Compound; Symmetry; System; Functional; Remark; Result
diamond cubic silicon; -; substitutional Au next to interstitial F, N↑ − N↓ equivalent to 1 μB at q = +1 and 2 μB at q = 0; HISS; "it has rearranged away from the named sites; the spin is unsure; such values missed their lab check"; "emission linewidth at 0 K for electron capture by the +1 charge state 0.09 eV; emission linewidth at 0 K for hole capture by the 0 charge state 0.10 eV"
monoclinic ZrO2; P21/c; Ru on Zr's site, net spin 0 μB at charge -2 and 1 μB at charge -3; DD-r²SCAN; "a lower electronic state was found; one charge is never the lowest (negative U); one vibration describes it poorly; the host also self-traps holes; such values missed their lab check"; emission linewidth at 0 K for hole capture by the -3 charge state 0.45 eV